InGa$_{2}$AlP$_{4}$ (space group C2/m, #12), constrained to the InGa$_{2}$AlAs$_{4}$ lattice by r²SCAN => density of states N(E) averaged over approximately E$_{F}$ ± 0.2 eV 0.317 states/eV per atom
CuGaSeTe (space group I2$_{1}$2$_{1}$2$_{1}$, #24), under biaxial strain of +2.4% in the (100) plane, other dimensions fixed by PET-OMat-S+D3(BJ) (machine-learned potential) => min. optical phonon freq. at Γ (imag. as negative) 53.72 1/cm